Computed values

Compound, Method, Result
single In dopant replacing a host atom 2.3 Å under the Ru(10-11) surface, rev-vdW-DF2, height of In above the clean surface's top atoms -2.29 Å; displacement of In from the lattice site 0.01 Å; distance from In to the nearest Ru 2.72 Å; Bader charge of In 0.58 e; largest displacement of a host atom 0.18 Å
Al/Ru-terminated (110) face of RuAl with one indium atom substituted at a top-layer aluminum site, rev-vdW-DF2, height of In above the clean surface's top atoms 0.49 Å; displacement of In from the lattice site 0.49 Å; distance from In to the nearest Ru 2.71 Å; distance from In to the nearest Al 3.08 Å; Bader charge of In 0.33 e; largest displacement of a host atom 0.10 Å